At the harmonic transition-state theory on RPBE//rev-vdW-DF2 level, SiH2I2* → SiHI2* + H* on the Si-terminated tetragonal WSi2(112) surface with 4.0 N(CH3)2/nm² preadsorbed (surface cell area 1.24 nm²) (remark: the barrier may be too low, as DFT didn't follow the whole path) shows a common logarithm of the rate constant of the back reaction in s⁻¹ per site, at 300 °C and unit coverages of 11.4 and a common logarithm of the reaction probability per surface collision from the gas phase at 300 °C, layer blocking not included of -15.9.
At the transition-state theory on RPBE//r2SCAN+rVV10 level, the etch step (*Ge)SiCl3 + Cl(g) → *Ge• + SiCl4(g) (Cl• breaking the last Si-Ge back bond, from the Si side; once the site has reacted with 2 Cl2) on Si0.5Ge0.5(100)-(2×1), with one Cl on each dimer atom (at a site where one Si atom starts bonded to Cl at 2.07, Cl at 2.07, Cl at 2.09, Cl at 2.68, Ge at 2.55 Å, 1.22 nm² cell) (remark: r2SCAN+rVV10 missed its lab check on barriers; includes the strain of a crowded layer; one random arrangement of the alloy; semilocal DFT tends to lower or remove radicals' barriers) shows a log10 of the first-order rate constant in s⁻¹ for reaction of the adsorbed reactant at 25 °C of 4.8 and a log10 of the first-order rate constant in s⁻¹ for reaction of the adsorbed reactant at 250 °C of 8.1.
According to B3LYP-D4/C-PCM, the second transition state in the aqueous cleavage of the Hf-N bond of Hf(OH)3-NH2 (a cluster model of the oxidised surface of a nitride of Hf) by HF2⁻ (3 further explicit waters, etchant at 1 mol/L, a path on which the metal first binds the new group; at this point: Hf-F forms) has an imag. freq. (abs. value) of 108 cm^-1, a forming Hf–F bond distance of 2.811 angstrom and a ∠(forming bond, bond to LG) of 66 deg.
At the r2SCAN meta-GGA level, a Zn atom (bonded to 4 O; 3.50 Å from the defect) at an O vacancy holding one H (charge +1; as H on metal; the missing O was bonded to 2 In and 1 Zn; nearest metals Zn at 1.8 Å, In at 2.0 Å, In at 2.3 Å, In at 3.2 Å and Zn at 3.5 Å) in amorphous indium zinc oxide with an atomic In:Zn ratio of 1:2 (remark: not checked against measurements; a learned potential made the glass; without the cell's charged background, about 0.2 eV higher per unit of positive charge; with the core hole its sign may differ) shows an initial-state contribution to the Zn 1s binding energy shift from the average over Zn atoms in the defect-free film of -0.18 eV and a defect-induced initial-state shift in the Zn 1s binding energy of the same atom of 0.03 eV.
At the r2SCAN meta-GGA level, Si-Ti co-doped m-HfO2 (P21/c), 6.25 cat% Si and 6.25 cat% Ti (cell and ions relaxed to zero stress, single Hf28Si2Ti2O64 SQS cell) (remark: a more distorted form of the stress-free monoclinic phase is lower) shows an εr^S (static, mean) of 19.6, a smallest principal value of εr^S (static) of 15.6, a middle eigenvalue of the static dielectric tensor at fixed strain of 20.5 and a largest principal static εr at constant strain of 22.6.
At the r2SCAN+rVV10 level, one Zn atom on free-standing monolayer 1H-MoTe2 with one Mo vacancy (where it lands) shows a Bader charge of Zn of 0.29 e, a local magnetic moment on the Zn atom from Hirshfeld partitioning of 0.15 μ_B, a spin moment of the whole cell (N↑ − N↓) of 4 μ_B and a d_min(Zn–Te) of 2.66 angstrom.
At the HISS level, substitutional Ga on the Si site near the interface of Si3N4 on the polar faces of Al0.25Ga0.75N (3.7 Å into the amorphous Si3N4 from interface 2, the N face, (000-1), of Al0.25Ga0.75N against Si3N4, at a site bonded to 4 N, Fermi level at the VBM of Al0.25Ga0.75N, against α-Ga and Si) (remark: one site in one model; a hybrid's energy for a metal is a doubtful reference; not checked against measurements) shows an E^f (q = -1) of 3.18 eV.
According to r2SCAN+rVV10 on rev-vdW-DF2 geometries, an ordered monolayer of the carboxylic acid C12H25NO2 (R-COOH → RCOO* + H*, R = 11-aminoundecyl, H* on a surface anion) on bare (101)-oriented anatase TiO2 substrate (2.58 molecules/nm², 1 per cell) (remark: not checked against measurements) has an energy of reaction per attached molecule starting from the unfunctionalised substrate and the gas (negative if downhill) of -2.36 eV.